Calculated properties

Crystal, Symmetry, Case, Functional, Remark, Result
tetragonal Na4OBrI, "I4mm, No. 107", -, hybrid DFT (HSE06), -, a 4.582 Å; cell length c 15.58 Å; density 3.197 g cm⁻³; average distance from each atom to its closest neighbor 2.521 Å
RaSnO3, Pm-3m, -, DFT (PBEsol), -, cell volume per atom 14.5 Å3/atom
hexagonal Ru5Ni, "P-6m2, No. 187", -, rev-vdW-DF2, -, "near-Fermi-level density of states (DOS, window half-width ≈ 0.2 eV) 0.988 states/eV per atom"
NiAgTe, P4/nmm, -, DFT (LDA), doubtful: it includes the strain energy of another functional's geometry, formation enthalpy 0.06 eV atom⁻¹
trigonal Zr4Ga2CN, "P-3m1, No. 164", -, DFT (PBEsol), "doubtful: the average over energy may be far from the value at the Fermi level itself, and can even change the other way", "near-Fermi-level density of states (DOS, window half-width ≈ 0.2 eV) 0.341 states/eV per atom"
InGa4Bi5, I-4m2, -, DFT (r2SCAN), -, "near-Fermi-level density of states (DOS, window half-width ≈ 0.2 eV) 0.074 states/eV per atom"
orthorhombic Pb3CaTe4, "Cmmm, No. 65", -, DFT (r2SCAN), -, cell volume per atom 34.4 Å3/atom
MgZnSi2As4, Pc, -, DFT (PBEsol), doubtful, me* 0.13 mₑ
monoclinic BiSbV2O8, "P2, No. 3", -, DFT (PBEsol), doubtful, direction-averaged hole mass mh (harmonic mean) 1.325 mₑ
rhombohedral Ga3AlB3N7, "R3m, No. 160", at 4 GPa, DFT (r2SCAN), -, cell volume per atom 8.8 Å3/atom
CrB-type yttrium monosilicide, -, +3% biaxial strain in the (100) plane, DFT (r2SCAN), without LO-TO splitting, top zone-centre optical mode 292 1/cm
Ti3HfC2N2, Cmmm, -, MACE-MPA-0 (machine-learned potential), -, cell volume per atom 10.4 Å3/atom